Calculated properties

## monoclinic zirconia, point defect Si$_\text{Zr}$, charge +1, spin 1/2, about C1 symmetry, nucleus: O with 3 Zr at 2.08 to 2.17 Å, 2.71 Å from the atom with the most spin
r2SCAN on HSE06 geometries results
e²qQ/h for ¹⁷O: 0.96 MHz
net unpaired spin inside the atomic Voronoi polyhedron: 0.035 electrons

## the gas-phase dissociation TeCl(SMe) → TeCl + SMe
r2SCAN-D4//ωB97X-D3(BJ) results
remark: not checked against measurements
BDE(0 K): 2.21 eV

## gas-phase reaction Zr(SiH3)(OMe)3 → Zr(SiH3)(OMe)2 + OMe
ωB97M(2)//PBE0-D3(BJ) results
remark: not checked against measurements
bond dissociation enthalpy (BDE) at 298 K: 502.2 kJ/mol

## amorphous SiO2 with 4.1 OH per nm², reaction O-H* + Ru(EtCp)2 → O-Ru(EtCp)* + EtCpH (Ru(EtCp)2 = bis(ethylcyclopentadienyl)ruthenium) at a full inhibitor layer of acetic acid (bound by AcOH + OH* → C2H3O2* + H2O; 3.4 per nm²), 1.45 nm² cell
r2SCAN+rVV10 results
remark: one patch of a glass that a learned potential made; the slab has a lower form
Bader charge of the reacting O atom at the transition state: -1.49 e
Bader charge of the reacting H atom at the transition state: 0.44 e
Bader charge of the reacting Ru atom at the transition state: 0.80 e
Bader charge of the reacting C atom at the transition state: -0.18 e

## one Cr atom on free-standing monolayer 1H-MoS2 with two neighbouring S vacancies in the upper face, where it lands from above
r2SCAN+rVV10 results
remark: this method missed its lab check
out-of-plane position relative to the sheet center plane: 2.06 angstrom

## gas-phase dissociative ionization e⁻ + GaMe(OSiH3) → Ga(OSiH3) + CH3⁺ + 2 e⁻
ωB97M-V//ωB97X-D3(BJ) results
remark: not checked against measurements
thermodynamic energy threshold E$_{thr}$ at 0 K: 10.47 eV

## Sn–Ba pair (neutral atoms, isolated), energetically most favorable electronic state identified
scalar-relativistic r2SCAN results
E$_{HOMO}$ at R = 0.8 Å: -3.79 eV
E$_{HOMO}$ at R = 0.9 Å: -2.75 eV
E$_{HOMO}$ at R = 1 Å: -3.38 eV
E$_{HOMO}$ at R = 1.1 Å: -3.67 eV
E$_{HOMO}$ at R = 1.2 Å: -3.81 eV
E$_{HOMO}$ at R = 1.3 Å: -3.84 eV

## amorphous 5:1:3 indium-gallium-zinc oxide, Zn atom (bonded to 4 O; 2.98 Å from the defect) at an O vacancy (charge +2; the missing O was bonded to 2 In and 2 Zn; nearest metals In at 2.4 Å, Zn at 2.5 Å, Zn at 2.5 Å, In at 2.7 Å and Zn at 3.0 Å)
HSE06 on r2SCAN geometries results
remark: such values missed their lab check; a learned potential made the glass
⁶⁷Zn NQCC (C_Q): 15.7 MHz

## the reaction SiHF* → SiF* + H* on Si-terminated tetragonal WSi2(112)
optB88-vdW//rev-vdW-DF2 results
remark: the same calculation in rev-vdW-DF2 missed its lab check; the surface itself rearranges; the barrier may be too low, as DFT didn't follow the whole path
activation barrier relative to the adsorbed reactant: 0.68 eV

## orthorhombic titanium disilicide (Fddd), C bound to the Ti vacancy, C with 4 Si neighbors, incl. vacancy formation, μ_C from diamond, μ_Ti from pure Ti
RPBE on rescaled r2SCAN geometries results
remark: not checked against measurements
solution energy E$_{sol}$ excluding zero-point energy: 5.25 eV

## gas-phase ion-pair formation e⁻ + n-C6H14 → CH3CH2CHCH2CH2CH3⁺ + H⁻ + e⁻, parent molecule: hexane
B2GP-PLYP-D3(BJ)//ωB97X-D3(BJ) results
remark: not checked against measurements
thermodynamic energy threshold E$_{thr}$ at 0 K: 10.52 eV

## Sb–Tl pair (neutral atoms, isolated), unrestricted formalism, lowest electronic state obtained
scalar-relativistic r2SCAN results
expectation value of S² at a separation of 0.9 Å: 2.00
expectation value of S² at a separation of 1 Å: 0.00
expectation value of S² at a separation of 1.1 Å: 0.00
expectation value of S² at a separation of 1.2 Å: 0.00
expectation value of S² at a separation of 1.3 Å: 0.00
expectation value of S² at a separation of 1.4 Å: 0.00

## wurtzite AlN doped with Sc (33.3% of all cation sites), with the dopants filling adjacent c-planes in sequence, Al$_{32}$Sc$_{16}$N$_{48}$ supercell, cell shape and volume relaxed to zero stress
DFT (r2SCAN) results
a: 3.235 angstrom
c: 5.149 angstrom

## OH⁻-induced rupture of the Ge–Ge bond in the model SiGe cluster GeH(GeH$_3$)(SiH$_3$)-GeH$_3$ in water, 3 more waters included explicitly, 1 mol dm⁻³ etchant, proceeds directly with no adduct
ωB97M-V/SMD//B3LYP-D4 results
remark: this method missed its lab check
free energy of the pre-reaction complex with respect to the isolated reactants at 25 °C: 27.4 kJ/mol
first-step activation free energy measured from the separated reactants (Ge–O formation with Ge–Ge scission and H transfer, 25 °C): 92.5 kJ/mol
ΔG(separated reactants → intermediate) at 25 °C, with the bond cleaved and a new substituent on the central atom: 86.5 kJ/mol
TS2 free energy referenced to the free reactants (H-transfer step, T = 25 °C): 115.7 kJ/mol
relative free energy of the product complex (PC) at 25 °C, with the sum of the isolated reactants set to zero: 44.4 kJ/mol

## hexagonal aluminum nitride (P6$_3$mc), wurtzite, uniaxial compression along [10$\bar{1}$0], all other stress components relaxed
RPBE results
remark: not checked against measurements
ideal compressive strength σ$_c$ (first local maximum in true stress): 31.8 GPa
engineering compressive strain at the ideal compressive strength: 14 %

## gas-phase reaction In(OiPr)3 + H2S → In(OiPr)2(SH) + iPrOH
transition-state theory on r2SCAN-D4//PBE0-D3(BJ) results
remark: not checked against measurements; the saddle lies below the separated products; the reactants first form a complex; the barrier from the reactants' complex may be much higher; at the collision or kT/h limit
log10 of the effective first-order rate constant in s⁻¹ for 100 Pa of coreactant at 200 °C: 6.8